- Ta single atom + V_S(top) + V_S(bottom), nearest pair, in free-standing 1T-HfS2 monolayer, at the saddle point for penetration through the sheet: r²SCAN+rVV10 (remark: the spin state depends on the k-mesh) Hirshfeld atomic spin moment, Ta 0.11 μB, net spin moment 1 μB
- free-standing monolayer 1H-MoS2 with one Re_Mo substitutional defect and one adsorbed Ta atom, at its final position after adsorption: r²SCAN+rVV10 Hirshfeld atomic spin moment, Ta 0.00 μB, net spin moment 0 μB